DFT results

r²SCAN ΔSCF gives Sb on Si's site next to interstitial F in diamond cubic Si (Fd-3m) (charge 0, atom: F with 1 Si at 1.76 Å, part of the defect) (remark: such values missed their lab check, which had only other elements; one k-point can split like atoms by about 0.3 eV) a F 1s core-level shift with respect to the fluorine interstitial in the +1 charge state of -3.55 eV, an initial-state term of ΔE_B(F 1s) (reference: interstitial F, defect charge +1) of -3.03 eV and a final-state contribution to the F 1s core-level shift relative to interstitial F in charge state +1 of -0.52 eV.
transition-state theory on HSE06-D3(BJ)//r²SCAN+rVV10 gives the reaction [C4H7O2]* + HfCp(NMe2)3 → NMe2* + [C4H7O2]Hf(C5H5)(NMe2)2 (HfCp(NMe2)3 = (cyclopentadienyl)tris(dimethylamido)hafnium) at a full inhibitor layer of butanoic acid (bound by nPrCOOH + NH2* → C4H7O2* + NH3; 4.3 per nm²) on a-Si₃N₄ with 4.3 NH₂/nm² and 4.3 NH/nm² (in-plane cell area 1.16 nm², pressure of the gas 10 Pa) (remark: not checked against measurements; from a constrained structure, not a true saddle; its edge-sharing tetrahedra may be unusually reactive; one patch of a glass that a learned potential made; the slab has a lower form; with estimated vibrations) a log k (base 10, k in s⁻¹) for the surface reaction from the adsorbed state at 250 °C of -56.6.
transition-state theory on optB88-vdW//r²SCAN+rVV10 predicts that the reaction HfCp(NMe2)3 → Hf(C5H5)(NMe2)2* + NMe2* (HfCp(NMe2)3 = (cyclopentadienyl)tris(dimethylamido)hafnium) at a full inhibitor layer of 1,2,4-triazole (bound by triazole → C2H2N3* + ½ H2; 5.4 per nm²) on clean Cu(111) surface (in-plane cell area 1.48 nm², pressure of the gas 10 Pa) (remark: not checked against measurements; a lower path may exist; an unconfirmed saddle; the inhibitors move aside, over an unknown barrier; with estimated vibrations) has a log k (base 10, k in s⁻¹) for the surface reaction from the adsorbed state at 250 °C of -14.1.
transition-state theory on HSE06-D3(BJ)//r²SCAN+rVV10 gives the reaction MoF6 → MoF5* + F* (with one of the surface's O pulled off it and onto the Mo in the product's settled form) on amorphous Ta2O5 with 4.7 OH per nm² (1.27 nm² cell, gas at 10 Pa) (remark: r2SCAN+rVV10 missed its lab check on sticking probabilities; includes a surface proton's move; one patch of a glass that a learned potential made; the slab has a lower form; with estimated vibrations) a log k (base 10, k in s⁻¹) for the surface reaction from the adsorbed state at 250 °C of 6.7.
a collision-limit estimate on ωB97M(2)//PBE0-D3(BJ) predicts that the gas-phase reaction PdCl2(cod) → PdCl2 + cod (cod: 1,5-cyclooctadiene) (remark: not checked against measurements; spin-orbit coupling is treated only roughly) has a log₁₀ of the upper-bound high-pressure-limit rate coefficient in s⁻¹ at 200 °C of -13.9, a log₁₀ of the upper-bound high-pressure-limit rate coefficient in s⁻¹ at 300 °C of -8.1 and a log₁₀ of the upper-bound high-pressure-limit rate coefficient in s⁻¹ at 400 °C of -4.0.
r²SCAN on HSE06 geometries gives manganese replacing silicon (MnSi) in 4H-silicon carbide (4H polytype, charge -2, spin 5/2, on the hexagonal site of Si, about C3v symmetry, nucleus: C with 3 Si at 1.81 to 1.82 Å and 1 Mn at 2.07 Å, 2.07 Å from the atom with the most spin) (remark: in a test radical the isotropic part was over 25% off the all-electron value) a ¹³C isotropic hyperfine parameter a_iso of -2.90 MHz and a b(¹³C) (where A∥ = a + 2b) of 1.07 MHz.
r²SCAN on HSE06 geometries gives germanium replacing silicon (GeSi) in quartz (silica) (P3₂21) (charge -1, spin 1/2, about C1 symmetry, nucleus: Ge with 4 O at 1.80 to 1.92 Å, part of the defect and with the most spin) (remark: a lower, rearranged state exists; the isotropic part lacks core polarization) an isotropic ⁷³Ge hyperfine constant of -753 MHz and a uniaxial part (A∥ − A_iso)/2 of the Ge-73 hyperfine tensor of -11.9 MHz.
r²SCAN + Landauer transport gives Σ5 (210)[001] symmetric tilt grain boundary of Cu3Au-type Al₃Sc with substitutional Sc on Al sites (0.89 solute atoms/nm²) (remark: this method missed its lab check on pure metals' clean boundaries; may not be converged) an excess specific resistance relative to the clean boundary of 0.25 fΩ m², a RA product of 1.79 fΩ m², a mean probability of electron backscattering at the interface of 50.7 % and a Landauer conductance per unit area of 0.2838 ×10¹⁵ S/m².
transition-state theory on rev-vdW-DF2//r²SCAN+rVV10 predicts that the reaction Hf(NEtMe)4 → C12H31HfN4* + H* (by C-H scission; Hf(NEtMe)4 = tetrakis(ethylmethylamido)hafnium) at a full inhibitor layer of trimethoxy(propyl)silane (bound by Si(nPr)(OMe)3 → SiC5H13O2* + CH2O* + ½ H2; 2.0 per nm²) on clean W(110) surface (in-plane cell area 1.48 nm², pressure of the gas 10 Pa) (remark: not checked against measurements; a product has no bond to the surface, and might desorb; an unconfirmed saddle; assumes that the H is carried off; the inhibitors move aside, over an unknown barrier; with estimated vibrations) has a log10 of the site-normalized net reaction rate in s⁻¹ at 150 °C, with competing channels neglected of -14.7, a log10 of the site-normalized net reaction rate in s⁻¹ at 250 °C, with competing channels neglected of -13.3 and a log10 of the site-normalized net reaction rate in s⁻¹ at 350 °C, with competing channels neglected of -12.3.
DD-r²SCAN predicts that the hydrogen interstitial (Hᵢ) in bixbyite yttrium oxide (lowest formation energy configuration for each q) (remark: not checked against measurements) has a min eig(P_ij), elastic dipole tensor, q = +1, E_F − E_VBM = 0 (positive for expansion) of 0.2 eV, an intermediate principal component of the defect elastic dipole in charge state +1, Fermi energy at the valence-band maximum, positive for a defect that expands the host of 2.3 eV and a P_1 in the +1 charge state for E_F = E_v (elastic dipole principal values ordered P_1 ≥ P_2 ≥ P_3, positive for dilatation of the crystal) of 4.7 eV.
DFT-r2SCAN predicts that gold (Fm3̄m) (pure shear stress on the (111) plane in the [112̄] direction) has a bond length d of the most stretched Au–Au pair at a shear strain of 14% of 3.133 angstrom and a bond length d of the most stretched Au–Au pair at a shear strain of 17.5% of 3.197 angstrom.
ωB97M-V//ωB97X-D3(BJ) predicts that the gas-phase dissociation PbOF2⁻ → PbF2 + O⁻ (remark: not checked against measurements) has an energy change on dissociation at 0 K of 3.13 eV.
r²SCAN on r²SCAN+rVV10 geometries predicts that an N atom (bonded to 2 C) of gaseous N,N'-dimethylacetamidine (HMe-amd) (isolated molecule) has a Bader charge on N in the ground state of -1.28 e and a net Bader charge of the core-ionized nitrogen atom, core-hole charge included of -1.17 e.
HSE06-D3(BJ)//r²SCAN+rVV10 with a CCSD(T) cluster correction predicts that the reaction Si2H6(g) → Si2H5* + H* (dissociative adsorption) at two bonded surface atoms (bare Ge and bare Ge) on otherwise H-saturated Ge(110) (1.36 nm² simulation cell) (remark: r2SCAN+rVV10 missed its lab check on barriers) has a barrier height referenced to the adsorbed state of 0.83 eV, an energy of the transition state above the separated reactants of 0.31 eV, a backward reaction barrier of 2.14 eV and a ΔE‡_overall, largest rise from any state to a subsequent one of 0.83 eV.
DFT-HSE06 predicts that migration of the hydrogen interstitial in aluminum nitride (path: the lowest for long-range travel within one plane, charge +1) (remark: a rival form or path lies close; not checked against measurements) has a pressure derivative of the migration barrier, dE_m/dP of -3.9 Å^3, a strain derivative of the migration barrier for biaxial strain in the (001) plane (tensile positive) of 116 meV/%, a min. dE_m/dε over orientations (uniaxial stress ∥ [100], tensile ε > 0) of 7 meV/% and a max. dE_m/dε over orientations (uniaxial stress ∥ [100], tensile ε > 0) of 109 meV/%.
harmonic transition-state theory on r²SCAN+rVV10//rev-vdW-DF2 gives the reaction between adsorbed NH₂ and one oxygen adatom giving surface-bound NH and OH on the Si-terminated (011) face of MnP-structured RhSi (axes chosen so that b < a < c) (remark: the same calculation in rev-vdW-DF2 missed its lab check on barriers) a log10 of the forward rate constant in site⁻¹ s⁻¹ at 200 °C and unit coverages of 11.0, a log10 of the forward rate constant in site⁻¹ s⁻¹ at 300 °C and unit coverages of 11.4, a log10 of the forward rate constant in site⁻¹ s⁻¹ at 400 °C and unit coverages of 11.6 and a log10 k_b (s⁻¹ per site, unit coverages) at 300 °C of 13.1.